Computed values

At the BEEF-vdW on rescaled rev-vdW-DF2 geometries level, inward migration of N at the Si-terminated t-WSi2(112) surface (the most weakly bound atom of an adsorbed layer of 4.8 N atoms/nm² (4 per cell), with the others left on the surface, from its most stable site up to 2.15 Å deep to that 2.15 to 4.3 Å deep) (remark: not checked against measurements; not the effective barrier, as the route passes a lower minimum that would trap the atom) shows an energy of the saddle point relative to the starting site (without zero-point energy) of 1.98 eV. According to BEEF-vdW on rescaled rev-vdW-DF2 geometries, O migration toward the interior of CoSi2 at its Co/Si-terminated (110) facet (the most weakly bound atom of an adsorbed layer of 9.9 O atoms/nm² (8 per cell), with the others left on the surface, from its most stable site on the surface to that up to 2.15 Å deep) (remark: not checked against measurements; the saddle leads to a state with a displaced host atom; not the effective barrier, as the route passes a lower minimum that would trap the atom) has an energy of the saddle point relative to the starting site (without zero-point energy) of 1.94 eV.